Formula, System, Functional, Remark, Bader charge on Hf in the ground state [e], "net Bader charge of the core-ionized hafnium atom, core-hole charge included [e]", Increase in the adsorbate's Bader electron population with the core hole (an overestimate of the charge transfer)
"hydroxylated monoclinic HfO2(-111), with 2.3 terminal OH and 2.3 bridging OH per nm²", "Hf atom (in ClHHfO; bonded to O and Cl, and to 2 O of the surface) of the adsorbed product of the step (O)2HfCl2* + H2O → (O)2HfCl(OH)* + HCl (earlier: HfCl4 binds at O-H and loses Cl as HCl, then the grafted group loses Cl as HCl to another O-H), coverage 0.76 per nm²", r2SCAN on r2SCAN+rVV10 geometries, the product may have lower forms, 2.47, 2.59, 0.55